Formula	System	Functional	Remark	Result
amorphous SiO2 with 4.1 OH per nm²	N atom (in C11H24HfN3; bonded to 2 C and Hf; one of 2 alike) of reacted HfCp(NMe2)3 (turned into C11H24HfN3 (with H from the slab, on O)), coverage 0.69 per nm²	r2SCAN on r2SCAN+rVV10 geometries	one small patch, and a learned potential made the glass; the surface is metastable, as it has a lower form; other products may be lower	Bader charge of N (ground state) -1.27 e; Bader charge of N (with the core hole, counting its charge) -1.20 e; adsorbate's gain of Bader electrons with the core hole (which overstates the charge transfer) 0.10
amorphous Si3N4 bearing 4.3 NH2 groups and 4.3 NH groups per square nanometer	surface N atom (bonded to H and 2 Si, and to B of the adsorbate; donating an H bond to N; 1.0 Å below the adsorbate-free surface's top heavy atom) beside intact adsorbed BCl3, coverage 0.86 per nm²	r2SCAN on r2SCAN+rVV10 geometries	one small patch, and a learned potential made the glass; the surface is metastable, as it has a lower form	Bader charge of N (ground state) -2.04 e; Bader charge of N (with the core hole, counting its charge) -1.66 e